Simulation summary

Crystal; Symmetry; System; Theory; Remark; Specific surface energy [J/m2]
(11-20) Ca2NCl surface; P63/mmc, #194; 9.0-Å-thick slab; HISS; doubtful: it includes the strain energy of another functional's geometry; 1.03
(11-20) AlBN2 surface; R3m, #160; 5.7-Å-thick slab; PET-OMAD-S (machine-learned potential); -; 0.91
(110) V8Al surface; I4/mmm, #139; 6.3-Å-thick slab; r2SCAN; -; 2.97
(100) NbW4Mo surface; C2/m, #12; 3.9-Å-thick slab; PBEsol; -; 3.64